Computed values

Calculations on gaseous SiH2Et (name: ethyldihydridosilicon) with ωB97M-V//ωB97X-D3(BJ) yield a proportion of Si 3p character in the vertically ionised molecular orbital of 77 %, a proportion of Si 3s character in the vertically ionised molecular orbital of 8 %, a proportion of H 1s character in the vertically ionised molecular orbital of 6 %, a proportion of C 2p character in the vertically ionised molecular orbital of 6 % and a hole-orbital RMS radius (vertical ionisation) of 1.7 angstrom.
Calculations on gaseous Sc(SiH3)3 (name: tris(silyl)scandium) with ωB97M-V//ωB97X-D3(BJ) yield a proportion of Si 3p character in the vertically ionised molecular orbital of 63 %, a proportion of Sc 3d character in the vertically ionised molecular orbital of 16 %, a proportion of H 1s character in the vertically ionised molecular orbital of 8 %, a proportion of Si 3s character in the vertically ionised molecular orbital of 6 %, a contribution from outside the free atoms' occupied shells to the orbital emptied by vertical ionisation of 5 % and a hole-orbital RMS radius (vertical ionisation) of 2.3 angstrom.
With ωB97M-V//ωB97X-D3(BJ), we obtain for gaseous SiH2 (name: silylene) a proportion of Si 3p character in the vertically ionised molecular orbital of 58 %, a proportion of Si 3s character in the vertically ionised molecular orbital of 24 %, a proportion of H 1s character in the vertically ionised molecular orbital of 15 % and a hole-orbital RMS radius (vertical ionisation) of 1.5 angstrom.
With ωB97M-V//ωB97X-D3(BJ), we obtain for gaseous SiEt2 (name: diethylsilicon) a proportion of Si 3p character in the vertically ionised molecular orbital of 49 %, a proportion of Si 3s character in the vertically ionised molecular orbital of 21 %, a proportion of C 2p character in the vertically ionised molecular orbital of 16 %, a proportion of H 1s character in the vertically ionised molecular orbital of 8 % and a hole-orbital RMS radius (vertical ionisation) of 1.8 angstrom.
With ωB97M-V//ωB97X-D3(BJ), we obtain for gaseous SiMe2(OSiMe3) (name: dimethyl(trimethylsiloxo)silicon) a proportion of Si 3p character in the vertically ionised molecular orbital of 54 %, a proportion of Si 3s character in the vertically ionised molecular orbital of 15 %, a proportion of O 2p character in the vertically ionised molecular orbital of 9 %, a proportion of C 2p character in the vertically ionised molecular orbital of 8 %, a proportion of H 1s character in the vertically ionised molecular orbital of 7 % and a contribution from outside the free atoms' occupied shells to the orbital emptied by vertical ionisation of 4 %.
With ωB97M-V//ωB97X-D3(BJ), we obtain for gaseous SiH2(py) (name: dihydrido(pyridine)silicon) a proportion of Si 3p character in the vertically ionised molecular orbital of 62 %, a proportion of Si 3s character in the vertically ionised molecular orbital of 22 %, a proportion of H 1s character in the vertically ionised molecular orbital of 9 %, a proportion of C 2p character in the vertically ionised molecular orbital of 5 % and a hole-orbital RMS radius (vertical ionisation) of 1.8 angstrom.
Calculations on gaseous Hf(SiMe3)Cl3 (name: trichloro(trimethylsilyl)hafnium) with ωB97M-V//ωB97X-D3(BJ) yield a proportion of Si 3p character in the vertically ionised molecular orbital of 37 %, a proportion of Hf 5d character in the vertically ionised molecular orbital of 25 %, a proportion of C 2p character in the vertically ionised molecular orbital of 11 %, a proportion of Hf 6s character in the vertically ionised molecular orbital of 9 %, a proportion of H 1s character in the vertically ionised molecular orbital of 7 % and a contribution from outside the free atoms' occupied shells to the orbital emptied by vertical ionisation of 6 %.
Calculations on gaseous SiH2(NMe2) (name: (dimethylamido)dihydridosilicon) with ωB97M-V//ωB97X-D3(BJ) yield a proportion of Si 3p character in the vertically ionised molecular orbital of 52 %, a proportion of N 2p character in the vertically ionised molecular orbital of 22 %, a proportion of H 1s character in the vertically ionised molecular orbital of 12 %, a proportion of Si 3s character in the vertically ionised molecular orbital of 11 % and a hole-orbital RMS radius (vertical ionisation) of 1.8 angstrom.